Calculated properties

NH₂/NH-terminated amorphous Si₃N₄ (4.3 NH₂/nm², 4.3 NH/nm²), reaction Mo(CO)6 → MoC6O6(NH2)* (in which the surface's Si-N bond parts, with what it took from the surface in brackets), simulation cell cross-section 1.16 nm² by r²SCAN+rVV10 (remark: one patch of a glass that a learned potential made; the slab has a lower form) → partial charge of the reacting Si atom at the transition state from Bader analysis 3.20 e, partial charge of the reacting N atom at the transition state from Bader analysis -1.21 e, partial charge of the reacting C atom at the transition state from Bader analysis 0.88 e, partial charge of the reacting O atom at the transition state from Bader analysis -1.35 e
methylated a-SiO₂ slab modeling SiOCH, bearing 2.8 Si-CH₃ groups and 1.4 OH groups per nm², reaction C3H9Si* + H2O → C3H10OSi + H* at a full inhibitor layer of (dimethylamino)trimethylsilane (bound by SiMe3(NMe2) + H* → SiC3H9* + C2H7N; 0.7 per nm²), simulation cell cross-section 1.45 nm² by r²SCAN+rVV10 (remark: one patch of a glass that a learned potential made; the slab may have a lower form) → partial charge of the reacting Si atom at the transition state from Bader analysis 3.02 e, partial charge of the reacting H atom at the transition state from Bader analysis 0.66 e